Computed values

gallium on the hafnium site near the interface of a-HfO2 on a-In3GaZn2O8, 1.9 Å into the amorphous HfO2 from interface 1, at a site bonded to 8 O | HISS (remark: one site in one model; a metastable level in HSE06; includes a wider rearrangement of the stack; involves a charge at which the stack's own anions bond to each other; not converged with the cell's size; the same calculation in HSE06 missed its lab check) | thermodynamic transition level ε(+1/0) relative to the valence band maximum of amorphous In3GaZn2O8: 2.57 eV